{"formula": "tetragonal MoSrO4", "case": "point defect Ta_Mo, substituted fraction x = 1/4", "xc": "MS-PBEl", "remark": "doubtful: the cell may not be fully relaxed", "largest local magnetic moment (spin contribution) [μ_B]": 0.220}
{"formula": "trigonal Hf4CN3", "sg": "P-3m1, trigonal", "xc": "MACE-MPA-0 (machine-learned potential)", "remark": "without LO-TO splitting", "highest Γ-point phonon frequency [cm^-1]": 599}
{"formula": "Ti7Al", "sg": "Fm-3m", "case": "neutral Al-on-Ti antisite (next to 2 Al and 10 Ti), 32-atom cell", "xc": "PBEsol", "mean density of states in a window of roughly ±0.4 eV centred on E_F [states/eV per atom]": 1.417}
{"formula": "HfTeSe4", "case": "point defect Br_Se (next to 2 Hf and 1 Te) in a sheet, substituted fraction x = 1/24", "xc": "AM05", "remark": "doubtful", "work function [eV]": 4.5}
{"formula": "rhombohedral NiPt3Ti4Ge4", "sg": "R3m, rhombohedral", "case": "point defect Pd_Ni, substituted fraction x = 1/4", "xc": "HSE06", "theoretical maximum bandgap in the neighbourhood of the Fermi energy [eV]": 1.174, "theoretical HOMO-LUMO gap [eV]": 1.174}
{"formula": "MnCo", "sg": "P-3m1", "case": "(10-10) surface, 6.3 Å film", "xc": "PBEsol+DMFT", "theoretical band gap E_g [eV]": 0.0}
{"formula": "ScPt9Sn2", "sg": "P4/mmm", "xc": "HISS", "mean density of states in a window of roughly ±0.4 eV centred on E_F [states/eV per atom]": 0.371}
{"formula": "monoclinic Ta2Sr2O7", "sg": "C2/m, monoclinic", "case": "point defect Cl_O (3-fold site), substituted fraction x = 1/21", "xc": "optB86b-vdW", "remark": "doubtful: differences from other cells or methods may come from unequal k-meshes, smearings or other settings", "largest local magnetic moment (spin contribution) [μ_B]": 0.459}
{"formula": "tetragonal Pd4Rh2La2B", "sg": "P4/mmm, tetragonal", "case": "point defect In_Pd (13-fold site), substituted fraction x = 1/16", "xc": "HSE12s", "mean density of states in a window of roughly ±0.4 eV centred on E_F [states/eV per atom]": 0.083}
{"formula": "(110) monoclinic V2SrO6 surface", "sg": "C2/m, monoclinic", "case": "thickness t = 6.7 Å", "xc": "PBEsol", "E_surf [J m-2]": 0.3}
{"formula": "orthorhombic GaCuAu4", "sg": "Cmmm, orthorhombic", "xc": "r²SCAN+rVV10", "average volume per atom [A^3/atom]": 16}
{"formula": "monoclinic Ag2LaO4", "sg": "C2/c, monoclinic", "case": "neutral point defect Vac_O, supercell of 28 atoms", "xc": "r²SCAN-L", "mean density of states in a window of roughly ±0.4 eV centred on E_F [states/eV per atom]": 0.371}